First-principles data

Ba₂NbZrO₆ (P4/mmm), in the Pb₂NbZrO₆ lattice | LAK | density of states within about 0.2 eV of the Fermi level 0.237 states/eV per atom
TaMoP₂Cl₂ (P6̄m2), under 2 GPa | LDA (VWN) | density of states within about 0.2 eV of the Fermi level 0.640 states/eV per atom
ReVS₂Se₂ (P3m1), under 1.5 GPa | PBE+D3(BJ) | density of states within about 0.2 eV of the Fermi level 0.872 states/eV per atom
ordered W₀.₅Mo₀.₅N (P3m1), +1% uniaxial strain parallel to [112̄0] | RPBE | density of states within about 0.2 eV of the Fermi level 0.678 states/eV per atom
alpha-titanium | PBEsol+SOC | density of states within about 0.2 eV of the Fermi level 1.071 states/eV per atom | mean Fermi velocity 2.728 10⁵ m/s
ThHg₂ (P6₃/mmc), -1.2% biaxial strain parallel to (101̄0) | r²SCAN | density of states within about 0.2 eV of the Fermi level 0.319 states/eV per atom | energy relative to the unstrained cell 3.033 meV/atom | mean in-plane stress, positive in tension -1.513 GPa
SrPbRu₂O₆ (Amm2), +2.4% (001) biaxial strain, out-of-plane dimension fixed | PBE | density of states within about 0.2 eV of the Fermi level 0.576 states/eV per atom
ordered NiGe₀.₅Si₀.₅ (Pmc2₁), [010], [001] shear strain component = +6.75% | RPBE | density of states within about 0.2 eV of the Fermi level 0.325 states/eV per atom | energy relative to the unstrained cell 19.94 meV/atom | shear stress 7.005 GPa
Sn₆PbSi₃ (Cm) | PBEsol | density of states within about 0.2 eV of the Fermi level 0.044 states/eV per atom
RuNiCu₃ (I4mm), -0.8% biaxial strain parallel to (110) | LAK | density of states within about 0.2 eV of the Fermi level 0.916 states/eV per atom
GeBiSbTe₄ (R3m), +1.6% uniaxial deformation along [11̄00], cell otherwise fixed | rev-vdW-DF2 (remark: doubtful) | density of states within about 0.2 eV of the Fermi level 0.173 states/eV per atom
bct tin (I4/mmm) | PBE | density of states within about 0.2 eV of the Fermi level 0.539 states/eV per atom | mean Fermi velocity 14.92 10⁵ m/s | shear modulus (Hill average) 7.18 GPa | Young's modulus (Hill average) 20.46 GPa | elastic constant C11 57.61 GPa | elastic constant C12 41.96 GPa; vs experiment: Sn (I41/amd): shear modulus = 20.8 GPa, Young's modulus = 55 GPa (polycrystal, rolled)
Hf₂TaNbC₄ (C2/m), -3% biaxial strain parallel to (001) | r²SCAN | density of states within about 0.2 eV of the Fermi level 0.263 states/eV per atom | energy relative to the unstrained cell 47.49 meV/atom | mean in-plane stress, positive in tension -22.66 GPa
ruthenium metal (Ru) (Fm3̄m) | PBEsol | density of states within about 0.2 eV of the Fermi level 1.050 states/eV per atom | mean Fermi velocity 6.942 10⁵ m/s | shear modulus (Hill average) 204.7 GPa | Young's modulus (Hill average) 512.6 GPa | elastic constant C11 523.5 GPa | elastic constant C12 255.1 GPa; vs experiment: Ru (P63/mmc): Young's modulus = 414 GPa (annealed); Ru (hcp, P63/mmc): shear modulus = 170 GPa (298 K, annealed)
nickel titanium (TiNi) (P4/nmm), under 7.5 GPa | PBEsol | density of states within about 0.2 eV of the Fermi level 1.107 states/eV per atom | mean Fermi velocity 2.395 10⁵ m/s
AuGaSSe (Cm), -1% biaxial strain parallel to (001) | PBE+D3(BJ) (remark: doubtful) | density of states within about 0.2 eV of the Fermi level 0.213 states/eV per atom
TiNbAlC (P-3m1) | PBEsol (remark: doubtful: the k-mesh, or the interpolation on it, may be too coarse) | density of states within about 0.2 eV of the Fermi level 0.301 states/eV per atom
niggliite (PtSn) | SCAN | density of states within about 0.2 eV of the Fermi level 0.334 states/eV per atom | mean Fermi velocity 10.52 10⁵ m/s
MnFe₂Pd (Pmmm), in the MnFe₂Ni lattice | r²SCAN | density of states within about 0.2 eV of the Fermi level 0.621 states/eV per atom | mean Fermi velocity 3.718 10⁵ m/s | spin polarisation near the Fermi level -46.49 % | largest spin moment on one atom 3.346 μB
cupric chloride (CuCl₂), 2D sheet, under an in-plane biaxial strain of +0.5% | PBEsol | density of states within about 0.2 eV of the Fermi level 0.989 states/eV per atom | largest spin moment on one atom 0.000 μB
zinc-blende NbN (F-43m) | PBE | density of states within about 0.2 eV of the Fermi level 0.691 states/eV per atom | mean Fermi velocity 3.755 10⁵ m/s | energy relative to the WC type structure 421.4 meV/atom
Ru₇Co (Pmmm), +1.6% biaxial strain parallel to (001) | PBE | density of states within about 0.2 eV of the Fermi level 1.244 states/eV per atom | spin polarisation near the Fermi level -7.64 % | largest spin moment on one atom 1.202 μB | energy relative to the unstrained cell 12.14 meV/atom | mean in-plane stress, positive in tension 9.063 GPa
AgCo (P6̄m2), in the RhCo lattice | PBE | density of states within about 0.2 eV of the Fermi level 1.093 states/eV per atom | mean Fermi velocity 3.049 10⁵ m/s | spin polarisation near the Fermi level -71.75 % | largest spin moment on one atom 1.641 μB
rhenium ditelluride (ReTe₂), 2D sheet | r²SCAN | density of states within about 0.2 eV of the Fermi level 0.603 states/eV per atom
yttrium monotelluride (YTe) (P6̄m2), +1.5% biaxial strain parallel to (0001) | SCAN | density of states within about 0.2 eV of the Fermi level 1.327 states/eV per atom | mean Fermi velocity 2.764 10⁵ m/s | energy relative to the unstrained cell 4.087 meV/atom | mean in-plane stress, positive in tension 1.583 GPa
Ti₅Te₄ (I4/m) | PBE | density of states within about 0.2 eV of the Fermi level 0.777 states/eV per atom
zirconium ditelluride (ZrTe₂) (P3̄m1) | rev-vdW-DF2 | density of states within about 0.2 eV of the Fermi level 0.315 states/eV per atom | mean Fermi velocity 4.832 10⁵ m/s
TiHfSiN (R3m) | LAK | density of states within about 0.2 eV of the Fermi level 0.532 states/eV per atom | mean Fermi velocity 4.852 10⁵ m/s
lanthanum dihydride (LaH₂) (Fm3̄m), in the LuH₂ lattice | PBEsol | density of states within about 0.2 eV of the Fermi level 0.219 states/eV per atom | mean Fermi velocity 7.271 10⁵ m/s
ordered ZnSe₀.₅Te₀.₅ (P6̄m2), in the Mn₂SeTe lattice | revPBE | density of states within about 0.2 eV of the Fermi level 0.176 states/eV per atom | mean Fermi velocity 4.545 10⁵ m/s
TaMoSe4 (P-6m2), -2.25% biaxial strain in the (0001) plane | r²SCAN | density of states within about 0.2 eV of the Fermi level 0.412 states/eV per atom
V₂Ag₄GaSi (R3̄m), in the Mn₂Ag₄GaSi lattice | PBE | density of states within about 0.2 eV of the Fermi level 0.929 states/eV per atom | spin polarisation near the Fermi level 64.81 % | largest spin moment on one atom 2.123 μB